{"compound": "Ge dangling-bond defect (three Si nearest neighbors) near the interface of SiO2 with (001)-oriented relaxed Si0.75Ge0.25", "system": "0.5 Å into the Si0.75Ge0.25 from interface 2, total charge 0, reaction: Ge• + HF → Ge-F + H", "method": "HSE06", "remark": "one path at one site in one model; the released atom ends up bonded, not free; the products have a lower arrangement; not checked against measurements", "final-state energy relative to the isolated neutral dangling bond and gas-phase HF [eV]": 0.08}
{"compound": "alpha-bismuth(III) telluride", "system": "point defect Sb_Te, at the 6c lattice site, which has 3 bismuth and 2 tellurium atoms as neighbours (mean distance 3.36 Å)", "method": "r²SCAN+rVV10 with HSE06 band edges", "remark": "spin-orbit coupling matters here, and is left out; a charge may not be stable; this method missed its lab check", "trap level Et − Ev (+/-) [eV]": 0.04, "trap depth Ec − Et (+/-) [eV]": 0.80}
{"compound": "bare GaAs(110)", "system": "reaction Ga(CH3)3(g) → Ga(CH3)2* + CH3* (dissociative adsorption; Ga(CH3)2 goes to the As atom and CH3 to the Al atom) at two bonded surface atoms (bare Al and bare As), 1.35 nm² supercell", "method": "r²SCAN+rVV10", "remark": "this method missed its lab check on barriers; no saddle was found", "barrier height with respect to the start of the path [eV]": 0.00}
{"compound": "porous OSG (SiCOH) with CH3/Si = 2/3 (Si27C18O45H54 cell)", "system": "reaction Si-O + H2S → Si-SH + H-O of one molecule with one Si-O bond, product of attack on a representative 1.61 Å Si–O bond, attacked Si initially coordinated by 4 O, leaving O by 2 Si at 149° to that bond", "method": "r²SCAN+rVV10", "remark": "the glass is a bond-switching model", "Bader charge on Si at the site of attack [e]": 3.13, "leaving O Bader charge [e]": -1.50, "net Bader charge on the reacting molecule's S [e]": -0.63, "Bader charge on the transferred H atom [e]": 0.64}
{"compound": "amorphous In-Ga-Zn oxide (In:Ga:Zn = 2:1:3)", "system": "metal with a share of the trapped electrons at interstitial H (charge -1; with two electrons trapped on metals)", "method": "r2SCAN", "remark": "such values missed their lab check; a learned potential made the glass; most sites may ionize in a larger cell; some sites include a lasting rearrangement of the glass; most sites are probably less stable than at charge +1", "⁶⁷Zn QCC magnitude (C_Q), avg. of 12 sites where the metal is Zn [MHz]": 20.5, "12-site minimum of the magnitude of C_Q = eQV_zz/h for Zn-67 where the atom in question is Zn [MHz]": 8.3, "upper end of the range of ⁶⁷Zn C_Q magnitudes across 12 sites occupied by zinc [MHz]": 32.0, "1σ variation over 12 Zn sites in the unsigned ⁶⁷Zn NMR quadrupolar coupling C_Q [MHz]": 8.8}
{"compound": "monoclinic hafnium dioxide", "space_group": "P2_1/c", "system": "point defect Rh_Hf, charge 0, spin 1/2, about C1 symmetry, nucleus: Rh with 6 O at 1.91 to 2.17 Å, part of the defect and with the most spin", "method": "DD-PBE0 on HSE06 geometries", "atomic spin population (Voronoi partitioning) [electrons]": 0.743}
{"compound": "coherently strained Si0.5Ge0.5 on (001) silicon", "system": "Si atom (bonded to 2 Si at 2.34 to 2.35 Å and 2 Ge at 2.38 to 2.44 Å; 3.9 Å from the defect's centre; 4.9 Å into the Si0.5Ge0.5 from the interface) at a Si vacancy (charge -2; 7.7 Å into the Si0.5Ge0.5 from the interface) in a stack", "method": "r²SCAN ΔSCF on HSE06 geometries", "remark": "atoms' shifts narrowly missed their lab check; one small model of the interface; not converged with the cell's size; the frozen core made Si's shifts 12% too large in test molecules", "Si 2p core-level shift relative to the mean binding energy inside defect-free Si0.5Ge0.5 [eV]": -0.72}
{"compound": "MgO", "space_group": "Fm-3m", "system": "Rh on Mg's site, charge -1, spin 1, about Oh symmetry, nucleus: Mg with 6 O at 1.97 to 2.12 Å, 4.25 Å from the atom with the most spin, mean of 6 alike", "method": "r²SCAN on HSE06 geometries", "remark": "the isotropic part lacks core polarization", "A_iso(²⁵Mg) [MHz]": -2.20, "b(²⁵Mg) = (A∥ − a)/2 [MHz]": -0.20}
{"compound": "(0001)-oriented GaN with NH2 (θ = 0.75) and NH3 (θ = 0.25) preadsorbed on separate top Ga atoms, plus HCl adsorbed at an areal density of 1.0 × 10¹⁴ cm⁻²", "system": "1.05 nm² supercell", "method": "HSE06//r²SCAN+rVV10", "remark": "a rebuilt layer, which a real surface needn't reach; the polar slab has an unscreened field", "modification-induced vacuum level shift, measured against the potential deep inside the slab [eV]": 0.70}
{"compound": "Pca2₁ Hf0.5Zr0.5O2 with 6.25% Er on cation sites, compensated by vacancies on 1.56% of O sites", "system": "epitaxially strained to the (001) plane of the polar phase at +2% biaxial strain, in its own lowest-energy orientation, single Hf15Zr15Er2O63 SQS", "method": "r2SCAN", "remark": "not checked against measurements; 4f levels left out", "computed VBM–CBM gap (counting any defect levels) [eV]": 3.90}
{"compound": "Si-O bond breaking by H2F3⁻ in the water-solvated Si(CH3)2(OH)-OSi(OH)3 cluster model of a low-permittivity organosilicate", "system": "with 3 extra explicit water molecules and 1 M etchant, via an associative route", "method": "ωB97M-V/SMD//B3LYP-D4", "remark": "this method missed its lab check", "free energy of the pre-reaction complex with respect to the isolated reactants at 25 °C [kJ mol⁻¹]": -2.5, "Gibbs free energy difference ΔG at 25 °C of transition state 1 (Si-F formation accompanied by H transfer) with respect to the sum of the isolated reactants [kJ mol⁻¹]": 62.6, "free energy ΔG of the reaction intermediate referenced to infinitely separated reactants (adduct, 25 °C) [kJ mol⁻¹]": 58.3, "relative free energy of TS2 at 25 °C (Si-O cleavage, separated reactants taken as zero) [kJ mol⁻¹]": 60.7, "G(product complex) − G(separated reactants) at 25 °C [kJ mol⁻¹]": -5.0}
{"compound": "α-cristobalite SiO2(101) slab with 4.9 single Si–OH groups per square nanometer of surface", "system": "reaction O-Ti(C5H5)(NMe2)2* + NH3 → O-Ti(C5H5)(NH2)(NMe2)* + HNMe2 (co-reactant's ligand exchange; following O-H* + TiCp(NMe2)3 → O-Ti(C5H5)(NMe2)2* + HNMe2; the grafted Ti is bonded to one O of the surface), cell area 1.63 nm²", "method": "transition-state theory on r²SCAN+rVV10", "remark": "this method missed its lab check on barriers; a higher saddle may lie on the way", "log10 of the reaction rate per free site (s⁻¹) from the gas phase at 1 Torr and 100 °C": -1.3, "log10 of the reaction rate per free site (s⁻¹) from the gas phase at 1 Torr and 200 °C": -0.8, "log10 of the reaction rate per free site (s⁻¹) from the gas phase at 1 Torr and 300 °C": -0.4, "log10 of the reaction rate per free site (s⁻¹) from the gas phase at 1 Torr and 400 °C": -0.1, "log10 surface reaction rate constant (s⁻¹, from the adsorbed state, 100 °C)": -0.2, "log10 surface reaction rate constant (s⁻¹, from the adsorbed state, 200 °C)": 2.2}
{"compound": "isolated Cr(ads) at step B (triangular microfacet) of Hf(0001)", "method": "RPBE", "remark": "the same calculation in r2SCAN+rVV10 missed its lab check on metal adatoms", "Ead at the lower side of the step edge (isolated-atom reference, negative = stable) [eV]": -3.067}
{"compound": "Si(111), with one H on each top Si atom", "system": "etch step (*Si)GeH2Cl + H2O(g) → *SiH + GeH2Cl(OH)(g) (H2O breaking the last Ge-Si back bond), 1.15 nm² cell", "method": "r²SCAN+rVV10", "dipole change Δμ per cell along the outward surface normal (TS minus starting surface) [e Å]": 0.38, "Hirshfeld (stockholder) charge of the reacting silicon atom in the activated complex [e]": -0.08, "Hirshfeld (stockholder) charge of the reacting germanium atom in the activated complex [e]": 0.40, "Hirshfeld (stockholder) charge of the reacting oxygen atom in the activated complex [e]": -0.16, "Hirshfeld (stockholder) charge of the reacting hydrogen atom in the activated complex [e]": 0.07, "change in outward dipole moment per cell after the reaction step and removal of any gaseous product, relative to the surface before the step [e Å]": 0.18}
{"compound": "gallium vacancy near the interface of Si3N4 with the two polar faces of Al0.25Ga0.75N", "system": "3.2 Å deep in Al0.25Ga0.75N, measured from interface 1 (metal-polar (0001) face of Al0.25Ga0.75N against Si3N4), 4 N neighbours", "method": "HSE06", "remark": "one site in one model; this method missed its lab check", "thermodynamic charge transition level ε(0/-1) referenced to the Al0.25Ga0.75N valence band maximum [eV]": 1.61, "CTL (0/-1) depth below the Al0.25Ga0.75N CBM [eV]": 2.11, "defect level (0/-1) above EV of a-Si3N4 [eV]": 0.82, "(0/-1) charge transition level below the CBM of amorphous Si3N4 [eV]": 3.62, "thermodynamic charge transition level ε(-1/-2) referenced to the Al0.25Ga0.75N valence band maximum [eV]": 1.92, "CTL (-1/-2) depth below the Al0.25Ga0.75N CBM [eV]": 1.80}
{"compound": "structural model 3 of the Si(001)/SiO2 interface", "system": "Si dangling bond (backed by three Si, a centre of the Pb family) near the interface, 0.9 Å into the Si from interface 1, total charge 0, reaction: Si-H + HF → Si-F + H2", "method": "r2SCAN", "remark": "one path at one site in one model; the products have a lower arrangement; not checked against measurements", "E_final − [E(isolated neutral passivated site) + E(HF, gas)] [eV]": -0.75}
{"compound": "a-InZnO (In:Zn = 1:1)", "system": "21 O atoms (those within 4 Å of the defect) at an O vacancy with one H 4.1 Å away (charge -1; as H on metal; the missing O was bonded to 2 In and 2 Zn; the metals nearest to the vacant site are Zn at 1.6 Å, In at 1.8 Å, In at 2.5 Å, In at 3.1 Å and Zn at 3.3 Å)", "method": "r2SCAN", "remark": "not checked against measurements; a learned potential made the glass; metals trap two of the electrons, and in HSE06 such forms are almost never as stable as charge +1; without the cell's charged background, about 0.2 eV higher per unit of positive charge", "mean initial-state chemical shift in O 1s binding energy with respect to the same sites in the defect-free host [eV]": -0.04}
{"compound": "loss of F⁻ from CHF2CF2CHF2 on gas-phase electron attachment to leave neutral CHF2CFCHF2", "system": "parent molecule: 1,1,2,2,3,3-hexafluoropropane", "method": "CCSD(T)//ωB97X-D3(BJ)", "remark": "not checked against measurements", "thermochemical threshold at 0 K [eV]": 1.71}
{"compound": "Ge(110), with one H on each top Ge atom", "system": "etch step Cl2(g) → Cl (on a further Ge) + Cl (on the site's own Ge), with the surface's Ge-Ge and Ge-Ge parted, and Ge-H formed (the first reaction of Cl2 near the Ge-Ge chain bond of (*Ge)(*GeH)2GeH), 1.36 nm² cell", "method": "HSE06-D3(BJ)//r²SCAN+rVV10", "remark": "r2SCAN+rVV10 missed its lab check on barriers; a lower path may exist; another bond may react more easily", "activation energy from the adsorbed state [eV]": 1.00, "energy of the transition state with respect to the infinitely separated reactants [eV]": 0.80, "back-reaction barrier [eV]": 1.89}
{"compound": "CHCHC on O/Ir(211) at an O precoverage of 5.5 atoms/nm²", "system": "supercell area of 1.09 nm²", "method": "rev-vdW-DF2", "minimum adsorbate–surface C–Ir distance [angstrom]": 1.98, "maximum C–C bond distance in the adsorbate [angstrom]": 1.45, "length of the longest C-H bond within the adsorbed species [angstrom]": 1.10}
{"compound": "the gas-phase addition WO2Cl2 + HBr → WO(OH)BrCl2", "method": "PW6B95-D3(BJ)//ωB97X-D3(BJ)", "remark": "not checked against measurements; part of the path wasn't followed, so the barrier may be higher", "enthalpy of activation at 298 K (singlet pathway, from separated reactants) [kJ mol⁻¹]": 32.6}
{"compound": "AlN(0001), with three F for every four top Al atoms", "system": "surface Al atom (bonded to 3 N, and to Br of the adsorbate; 1.8 Å below the adsorbate-free surface's top heavy atom) beside intact adsorbed HBr, coverage 1.00 per nm²", "method": "HSE06 ΔSCF on r²SCAN+rVV10 geometries", "remark": "its lab check passed, but had no case like this; the slab has an unscreened polarization field; the slab's own field lowers the top's lines by roughly 0.55 eV against the substrate's; at best metastable, as a reacted form is lower; a bond of the surface opens", "Al 2p3/2 binding energy shift relative to the substrate peak [eV]": 0.30}
{"compound": "the reaction SiClN(CH3)2* → N(CH3)2* + SiCl* on Co/Si-terminated CoSi2(110)", "method": "harmonic transition-state theory on rev-vdW-DF2", "remark": "this method missed its lab check on barriers", "log10 of the forward rate coefficient in s⁻¹ at 200 °C": 8.4, "log10 of the forward rate coefficient in s⁻¹ at 300 °C": 9.3, "log10 of the forward rate coefficient in s⁻¹ at 400 °C": 9.9, "base-10 logarithm of the per-site reverse rate constant in s⁻¹ at 300 °C and unit coverages": 3.2}
{"compound": "a-GaZnO (Ga:Zn = 2:1)", "system": "Ga atom (bonded to 4 O; 3.91 Å from the defect) at an O vacancy holding one H (charge +1; as H on metal; the missing O was bonded to 2 Ga and 1 Zn; nearest metals Ga at 1.9 Å, Zn at 2.0 Å, Ga at 2.5 Å, Ga at 2.5 Å and Zn at 3.5 Å)", "method": "r2SCAN", "remark": "such values missed their lab check; a learned potential made the glass; includes a lasting rearrangement of the glass", "⁷¹Ga quadrupole coupling constant (C_Q) [MHz]": -9.5, "ηQ": 0.44}